{"formula": "3-atom Sb cluster on β-Si3N4(10-10) with 4.5 NH2 and 4.5 NH per nm²", "case": "lowest total energy among the structures sampled, no cluster-surface reaction", "xc": "rev-vdW-DF2", "remark": "the same calculation in r2SCAN+rVV10 missed its lab check; may include a change of the surface itself", "detachment energy of one atom to an isolated adatom [eV]": 2.23}
{"formula": "Pd ad-cluster of 6 atoms on Ti(0001)", "case": "lowest total energy among the structures sampled, no cluster-surface reaction", "xc": "GGA-PBEsol", "remark": "the same calculation in r2SCAN+rVV10 missed its lab check; a larger cell may hold a lower, longer shape; the program warned about an electronic state; the slab's magnetism may be an artefact", "detachment energy of one atom to an isolated adatom [eV]": 0.13, "dissociation energy into adsorbed 4-atom and 2-atom clusters [eV]": 0.26}
{"formula": "cluster of 3 silver atoms on the molybdenum (110) surface with half a monolayer of oxygen ordered (2×1) in threefold hollow sites", "case": "lowest total energy among the structures sampled, no cluster-surface reaction", "xc": "r2SCAN+rVV10", "remark": "this method missed its lab check; rests on an intact structure that is metastable against reacting with the surface", "detachment energy of one atom to an isolated adatom [eV]": 0.31}
{"formula": "a 6-atom Ru cluster on α-cristobalite SiO2(101) with 4.9 NH2 per nm²", "case": "lowest form found, unreacted with the surface", "xc": "rev-vdW-DF2", "remark": "the same calculation in r2SCAN+rVV10 missed its lab check; may include a change of the surface itself; an atom lies within the surface; includes the cost of raising sunken adatoms to the surface; includes a change of depth between the clusters; the surface is metastable, as it has a lower form", "detachment energy of one atom to an isolated adatom [eV]": 2.65}
{"formula": "a 4-atom Co cluster on bare rutile TiO2(110)", "case": "lowest form found, unreacted with the surface", "xc": "rev-vdW-DF2", "remark": "the same calculation in r2SCAN+rVV10 missed its lab check; an atom lies within the surface; includes the cost of raising sunken adatoms to the surface; includes a change of depth between the clusters; another search's cluster is lower in this method; depends on the slab's thickness", "detachment energy of one atom to an isolated adatom [eV]": 0.76}
{"formula": "Fe4 cluster adsorbed on clean RuO2(110)", "case": "lowest total energy among the structures sampled, no cluster-surface reaction", "xc": "GGA-PBEsol", "remark": "the same calculation in r2SCAN+rVV10 missed its lab check; rests on an intact structure that is metastable against reacting with the surface; the slab's magnetism may be an artefact", "detachment energy of one atom to an isolated adatom [eV]": 0.74}
{"formula": "Sb4 cluster adsorbed on clean ZrN(100)", "case": "lowest total energy among the structures sampled, no cluster-surface reaction", "xc": "r2SCAN+rVV10", "remark": "this method missed its lab check; the program warned about an electronic state", "detachment energy of one atom to an isolated adatom [eV]": 0.29}
{"formula": "a 3-atom Rh cluster on θ-TaN(0001), with a full layer of NH in the places of the next N", "case": "lowest form found, unreacted with the surface", "xc": "GGA-PBEsol", "remark": "the same calculation in r2SCAN+rVV10 missed its lab check; a much lower form counts as reacted only by a slightly stretched bond; the intact adatom is only metastable; rests on an intact structure that is metastable against reacting with the surface; an idealized termination", "detachment energy of one atom to an isolated adatom [eV]": 4.46}